Computed values

[r2SCAN+rVV10//rev-vdW-DF2] reaction Al(CH3CH(CH2)CH3)3Cl* + TiCl3* → Al(CH3CH(CH2)CH3)2Cl* + Ti(CH3CH(CH2)CH3)Cl3* on Al-terminated γ-TiAl(110) (remark: the same calculation in rev-vdW-DF2 missed its lab check; the energy of spin polarization is rev-vdW-DF2's; the slab's lower magnetic state isn't used): transition-state energy relative to the separately adsorbed reactants = 0.58 eV